* CaTaNbO6 (calcium tantalum niobium oxide) (P3): r2SCANh magnetic moment 0.00 μB/atom
* Be2AlPN4 (I-42m): HSE06 calculated Eg 4.87 eV
* InGe2S (P-3m1): r2SCAN+rVV10 magnetic moment 0.00 μB/atom
* Cs2CdSiO4 (C2221): r2SCAN+rVV10 bulk modulus B 57 GPa
* LiSrCuSiS4 (Pc), (110) facet: r2SCAN (remark: perhaps lowered by a distortion) surface energy σ 0.42 J/m^2
* Sc4TaN5 (scandium tantalum nitride) (I4/m): r2SCAN minimum plasma energy over polarizations 4.73 eV, intermediate principal plasma energy normalized to the largest 0.79, flat-surface solar absorptance 42 %, light transmittance τv of a layer of thickness 200 nm under daylight illumination 8 %, plasmonic figure of merit −ε′/ε″ at 555 nm 0.00, reflectivity R(λ = 555 nm) 7 %
* Sc4Ti3O12 (scandium titanium oxide) (P-1): r2SCAN magnetic moment 0.00 μB/atom
* Fe5Ti2WO12 (P1): r2SCAN+U modulus of rigidity 58 GPa, Young's modulus (Y) 156 GPa
* NaTa3Ir3CuSnGeSb2 (R3m), (10-17) facet: r2SCAN (remark: may be polar) surface energy σ 1.75 J/m^2
* Sc2Zr8Ir9AuSb10 (Cm): DD-r2SCANH with spin-orbit coupling minimum direct energy gap less the fundamental gap with the dielectric-dependent hybrid DD-r²SCANH 0.04 eV
* copper aluminum oxide (CuAlO2) (P6_3/mmc), (10-10) facet: r2SCAN IP 4.69 eV
* magnesium iodate (Mg(IO3)2) (Pa-3): r2SCAN ΔEf -0.95 eV/atom
* β-CrPO4 (Cmcm), (112) surface: r2SCAN+U surface energy σ 1.06 J/m^2
* delafossite copper indium oxide (R-3m), temperature: 300, grain: 50: Boltzmann equation in PET-MAD, on a structure that the potential relaxed and DFT didn't wave-like tunneling fraction of κL at 300 K from the Boltzmann transport equation with a machine learning potential 1.00 %, τ_4ph⁻¹/τ_tot⁻¹ for heat-carrying phonons at T = 300 K (machine-learned potential, Boltzmann equation) 7.0 %, phonon mean free path at 50% cumulative lattice thermal conductivity at 300 K (BTE, machine-learning potential) 68.4 nm, a-axis lattice thermal conductivity at 300 K (BTE, machine-learned potential) 14.73 W/(m·K), phononic thermal conductivity κph parallel to the crystallographic b axis at 300 K from the BTE with a machine learning potential (MLP) 14.73 W/(m·K), c-axis lattice thermal conductivity at 300 K from the Boltzmann transport equation with a machine-learned potential 25.13 W/(m·K)
* Lu2ZrN3 (lutetium zirconium nitride) (I4/mmm), spin-orbit: if heavy: Ziman's formula (on r2SCAN's electron-phonon coupling, with PBEsol's spin-orbit correction) r2SCAN phonon-limited temperature coefficient of resistivity α at 300 K with any correction for spin-orbit coupling 0.453 % per K
* Pd2Te3 (palladium telluride) (P6_3/mmc), spin-orbit: if heavy: Eliashberg theory (on r2SCAN's linear response, with PBEsol's spin-orbit correction) intrinsic coherence length ξ0 (r²SCAN, SOC-corrected where applicable) 174 nm, r2SCAN Fermi-surface spread of the superconducting gap Δk, including any spin-orbit correction 43 %, λ⟨ω²⟩ (r2SCAN, with any SOC correction) 82 meV²